Calculated properties

Calculations on the band of the antisymmetric N-H stretch of weakly hydrogen-bonded NH2 bonded to Si (one mode per cell) at the reacting site after the step N-H* + HfCl4 → N-HfCl3* + HCl on amorphous Si3N4 slab bearing 4.3 NH2 and 4.3 NH per square nanometer of surface (A_cell = 1.2 nm²) with DFT (PBEsol) (remark: not checked against measurements; one small patch, and a learned potential made the glass; the product may have lower forms) yield an infrared band strength per cell for out-of-plane polarisation of 0.1 km/mol.

With r2SCAN+rVV10, we obtain for the band of the antisymmetric Si-O stretch of O bonded to two Si (mixed with the O-C stretch of CH3 bonded to O; one mode per cell) at the reacting site after the step O-H* + Si(nPr)(OMe)3 → O-Si(OMe)3* + C3H8 on OH-terminated amorphous SiO2 (4.1 OH nm⁻²) (A_cell = 1.5 nm²) (remark: not checked against measurements; one small patch, and a learned potential made the glass; the product may have lower forms) an infrared band strength per cell for out-of-plane polarisation of 120 km/mol.

Calculations on the band of the C-H stretch of CH3 bonded to N (the lower in wavenumber of 2 such; 2 modes per cell) at the reacting site before the step NMe2* + H* → HNMe2 (earlier: HNMe2 dissociates at a bond to H) on bare Rh(111) (1.0 nm² cell) with r2SCAN+rVV10 (remark: not checked against measurements) yield an infrared band strength per cell for out-of-plane polarisation of 4.4 km/mol.

With DFT (PBEsol), we obtain for the band of the Mo-O stretch of O bonded to two Al and Mo (mixed with the Al-O stretch of OH bonded to two Al; Al-O stretch of O bonded to two Al and Mo; one mode per cell) at the reacting site after the step O-H* + MoOCl4 → O-MoOCl3* + HCl on hydroxylated α-Al2O3(0001) (15.3 bridging OH/nm²) (A_cell = 1.4 nm²) (remark: not checked against measurements; the product may have lower forms; less sure, as it couples to atoms that were held; rough, from few k-points) an absolute IR intensity A per cell (E ∥ surface, both directions summed) of 170 km/mol.

Calculations on the band of the C-O stretch of CO bonded to three Ir (one mode per cell) at the reacting site after the step CoCp(CO)2 → Co(C5H5)(CO)* + CO* on Ir(111) (clean) (A_cell = 1.0 nm²) with r2SCAN+rVV10 (remark: not checked against measurements; the product may have lower forms) yield an infrared band strength per cell for out-of-plane polarisation of 43 km/mol.

With r2SCAN+rVV10, we obtain for the band of the symmetric C-H stretch of CH3 bonded to Ru (one mode per cell) at the reacting site after the step Pt(MeCp)Me3 → Pt(MeCp)Me2* + Me* on Ru(0001) with a (2×2) O adlayer at quarter-monolayer coverage in hcp hollows (A_cell = 1.0 nm²) (remark: not checked against measurements; the product may have lower forms) an infrared band strength per cell for out-of-plane polarisation of 4.1 km/mol.

Calculations on the band of the Ge-Si stretch of SiH bonded to two Cl and Ge (one mode per cell) at the reacting site after the step SiH2Cl2(g) → SiHCl2* + H* (at neighbouring atoms of two dimers in one row (bare Ge and bare Ge)) on pristine Si(001)(2×1) (A_cell = 2.4 nm²) with rev-vdW-DF2 (remark: not checked against measurements; the product may have lower forms) yield an infrared band strength per cell for out-of-plane polarisation of 0.1 km/mol.

With DFT (PBEsol), we obtain for the band of the bend of OH bonded to Si (one mode per cell) at the reacting site after the step O-Si(SiCl3)Cl2* + H2O → O-Si(SiCl3)Cl(OH)* + HCl (earlier: Si2Cl6 binds at O-H and loses Cl as HCl; SiCl3 = trichlorosilyl) on OH-terminated amorphous InGaZnO4 (6.9 OH nm⁻²) (A_cell = 1.2 nm²) (remark: not checked against measurements; one small patch, and a learned potential made the glass; another conformer than in r2SCAN+rVV10; the product may have lower forms) an infrared band strength per cell for out-of-plane polarisation of 31 km/mol.

With DFT (PBEsol), we obtain for the band of the antisymmetric stretch of H bonded to B and Si (mixed with the symmetric stretch of H bonded to B and Si; one mode per cell) at the reacting site after the step B2H6(g) → BH3* + BH3(g) (at the two atoms of one dimer (bare Si and bare Si)) on otherwise H-saturated 2×1 Si0.25Ge0.75(001) surface (A_cell = 2.5 nm²) (remark: not checked against measurements; the product may have lower forms; rough, from few k-points) an absolute IR intensity A per cell (E ∥ surface, both directions summed) of 91 km/mol.

Calculations on the band of the symmetric Mo-B stretch of B bonded to four Mo (one mode per cell) at the reacting site after the step BH3 → BH2* + H* on Mo(110) (clean) (A_cell = 1.1 nm²) with DFT (PBEsol) (remark: not checked against measurements; the product may have lower forms) yield an infrared band strength per cell for out-of-plane polarisation of 0.6 km/mol.

Calculations on the band of the symmetric Si-C stretch of CH3 bonded to Si (one mode per cell) at the reacting site after the step SiMe3(NMe2) → SiMe3* + NMe2* on Cu(111) (clean) (A_cell = 0.9 nm²) with r2SCAN+rVV10 (remark: not checked against measurements; the product may have lower forms) yield an infrared band strength per cell for out-of-plane polarisation of 6.2 km/mol.

Calculations on the band of the C-C stretch of CH3 bonded to C (mixed with the rock of CH3 bonded to C; the 3rd highest in wavenumber of 3 such; one mode per cell) at the reacting site after the step O-H* + Hf(NEtMe)4 → O-Hf(NEtMe)3* + HNEtMe on Ge(100)-(2×1), with one OH and one H on each dimer, and every OH on the same side of the row (1.3 nm² cell) with r2SCAN+rVV10 (remark: not checked against measurements; the product may have lower forms) yield an infrared band strength per cell for out-of-plane polarisation of 15 km/mol.